Computed values

## AlV2 (Cmcm), biaxially strained by +1% in the (010) plane
r2SCAN meta-GGA results
volume per atom: 13.9 Å^3/atom

## Mo2NbTaC2 (P3m1)
r2SCAN meta-GGA results
ρ0 × λ (∥ c): 10.51 10⁻¹⁶ Ω m²

## In3P2As (I-4m2)
DFT (PBEsol) results
GH: 30.25 GPa
polycrystalline Young's modulus (Hill): 78.26 GPa
c11: 110.7 GPa
c12: 29.14 GPa
c13: 50.06 GPa

## ZnIr2Zr (P4/mmm), biaxially strained by +1.5% in the (110) plane
HSE06 hybrid DFT results
lowest zone-centre optic mode frequency (negative when imaginary): 128.2 cm⁻¹

## rocksalt ScS, +1.2% uniaxial strain parallel to [110]
HSEsol results
remark: without LO-TO splitting
ω_max(Γ): 344 cm⁻¹

## Al6Pt4RhRu (I4/mmm)
DFT (PBEsol) results
volume per atom: 14.0 Å^3/atom

## CdPtTaLi (F-43m)
PET-OMat-S (machine-learned potential) results
remark: without LO-TO splitting
ω_max(Γ): 380 cm⁻¹

## rutile MoO2
LDA+U results
mean density of states in a window of roughly ±0.2 eV centred on EF: 0.911 states/eV per atom
spin polarisation near the Fermi level: 31.82 %
max. atomic spin moment ms: 1.219 μ_B

## Zn3Co (I4/mmm)
DFT-LDA results
mean density of states in a window of roughly ±0.2 eV centred on EF: 0.557 states/eV per atom
average band velocity magnitude at EF: 3.643 10⁵ m/s

## K3RbN4F2 (Cm)
PET-MAD-S 1.6 (machine-learned potential) results
heat of formation: -1.29 eV per atom

## CdGe2SeTe2 (P3m1)
HSE06 hybrid DFT results
theoretical band gap Eg: 0.38 eV

## IrSe2 (P4_2/mnm)
HSE06 hybrid DFT results
mean density of states in a window of roughly ±0.2 eV centred on EF: 0.868 states/eV per atom